Q: What does B3LYP-D4/C-PCM give for the fifth transition state in the aqueous cleavage of the Si-N bond of Si(NH2)2(OH)-NHSiH3 (a cluster model of silicon nitride) by water (helped by H2PO4⁻) (3 further explicit waters, etchant at 1 mol/L, associative path; at this point: Si-O breaks)?
A: The silicon–nitrogen separation along the bond to the leaving group is 1.725 angstrom and the imag. freq. (abs. value) is 40 1/cm.

Task: estimate the B3LYP-D4/C-PCM result for the first transition state in the aqueous cleavage of the Si-N bond of Si(OH)3-N(SiH3)2 (a cluster model of silicon nitride) by OH⁻ with N(CH3)4⁺ (3 further explicit waters, etchant at 1 mol/L, its parts already together, associative path; at this point: Si-O forms).
Answer: silicon–nitrogen separation along the bond to the leaving group 1.768 angstrom, imag. freq. (abs. value) 175 1/cm, forming Si–O bond distance 2.383 angstrom and attack angle relative to the bond to the leaving group 177 °

Task: estimate the B3LYP-D4/C-PCM result for the first intermediate on the aqueous Si–N cleavage pathway for H<sub>3</sub>PO<sub>4</sub>-assisted water attack on the silicon nitride cluster Si(NH<sub>2</sub>)(OH)<sub>2</sub>-NHSiH<sub>3</sub> (3 further explicit waters, etchant at 1 mol/L, associative path; at this point: adduct).
Answer: silicon–nitrogen separation along the bond to the leaving group 1.722 angstrom

Q: What does B3LYP-D4/C-PCM give for the first transition state in the aqueous cleavage of the Si-N bond of Si(NHSiH3)3-NH2 (a cluster model of silicon nitride) by HF2⁻ with NH4⁺ (3 further explicit waters, etchant at 1 mol/L, its parts already together, associative path; at this point: Si-F forms)?
A: The silicon–nitrogen separation along the bond to the leaving group is 1.845 angstrom, the imag. freq. (abs. value) is 100 1/cm, the forming Si–F bond distance is 2.341 angstrom and the attack angle relative to the bond to the leaving group is 78 °.

Q: What does B3LYP-D4/C-PCM give for the second transition state in the aqueous cleavage of the Si-N bond of SiF3-NH2 (a cluster model of silicon nitride) by HF with H3O⁺ (3 further explicit waters, etchant at 1 mol/L, its parts already together, associative path; at this point: Si-O forms)?
A: The silicon–nitrogen separation along the bond to the leaving group is 1.911 angstrom, the imag. freq. (abs. value) is 47 1/cm, the forming Si–O bond distance is 2.966 angstrom and the attack angle relative to the bond to the leaving group is 81 °.

Q: What does B3LYP-D4/C-PCM give for the third transition state in the aqueous cleavage of the Si-N bond of Si(NH2)3-N(CH3)SiH3 (a cluster model of SiCN) by F⁻ (3 further explicit waters, etchant at 1 mol/L, associative path; at this point: Si-N breaks)?
A: The silicon–nitrogen separation along the bond to the leaving group is 2.706 angstrom and the imag. freq. (abs. value) is 57 1/cm.

Task: estimate the B3LYP-D4/C-PCM result for the third transition state for cleavage of the Si–N bond in the SiBN cluster model Si(NH<sub>2</sub>)<sub>3</sub>-NHBH<sub>2</sub> by HF<sub>2</sub>⁻ in aqueous solution (3 further explicit waters, etchant at 1 mol/L, associative path; at this point: Si-N breaks and H transfer).
Answer: silicon–nitrogen separation along the bond to the leaving group 1.995 angstrom and imag. freq. (abs. value) 617 1/cm

Task: estimate the B3LYP-D4/C-PCM result for the fourth intermediate in the aqueous cleavage of the Si-N bond of Si(NH2)3-NHSi(OH)3 (a cluster model of silicon nitride) by HF with H3O⁺ (3 further explicit waters, etchant at 1 mol/L, its parts already together, associative path; at this point: adduct).
Answer: silicon–nitrogen separation along the bond to the leaving group 1.788 angstrom

Task: estimate the B3LYP-D4/C-PCM result for the first intermediate in the aqueous cleavage of the Si-N bond of Si(OH)3-N(SiH3)2 (a cluster model of silicon nitride) by two HF (3 further explicit waters, etchant at 1 mol/L, its parts already together, associative path; at this point: adduct).
Answer: silicon–nitrogen separation along the bond to the leaving group 1.752 angstrom, Si–F distance to the incoming group 1.743 angstrom and entering group–reaction centre–leaving group bond angle 91 °

Task: estimate the ωB97X-D3(BJ) result for the gas-phase reaction Hf(CH3O)3Cp + cyclo[NHSiH2NHSiH2] → Hf(NHSiH2NHSiH2(cyclo[CHCHCHCHCH]))(CH3O)3 (second reactant: a molecular model of a silazane ring of two Si; surface modeled: silicon nitride) (remark: a structure keeps a stray imaginary mode).
Answer: Si–N interatomic distance for the bond undergoing reaction in the second reactant 1.73 angstrom, MBO(Si–N) for the reacting bond in the second reactant 1.05 and Si Hirshfeld charge (reaction site, second reactant) 0.42 e

Task: estimate the B3LYP-D4/C-PCM result for the fifth transition state in the aqueous cleavage of the Si-N bond of SiF3-N(SiH3)2 (a cluster model of silicon nitride) by F⁻ with NH4⁺ (3 further explicit waters, etchant at 1 mol/L, its parts already together, associative path; at this point: Si-N breaks).
Answer: silicon–nitrogen separation along the bond to the leaving group 2.642 angstrom and imag. freq. (abs. value) 72 1/cm

Q: What does B3LYP-D4/C-PCM give for the second intermediate in the aqueous cleavage of the Si-N bond of Si(NH2)3-NHSi(OH)3 (a cluster model of silicon nitride) by water (helped by H3PO4) (3 further explicit waters, etchant at 1 mol/L, associative path; at this point: adduct)?
A: The silicon–nitrogen separation along the bond to the leaving group is 1.726 angstrom, the Si–O distance to the incoming group is 1.736 angstrom and the entering group–reaction centre–leaving group bond angle is 91 °.